According to PBEsol on r²SCAN+rVV10 geometries, a ferroelectric Pca2_1 Hf0.5Zr0.5O2(001) film sandwiched between Mo(110) electrodes under short-circuit conditions (8 cation planes thick, ordered alloy, bcc Mo strained to fit the film, abrupt single-domain model, polarization counted from cubic fluorite, with Mo in place of all the outermost cations and 1 O added for each outermost cation at its top interface) (remark: not checked against measurements; sensitive to spin) has a difference between the polarities in the two interfaces' mean electron barrier (polarized up minus down) of -0.06 eV.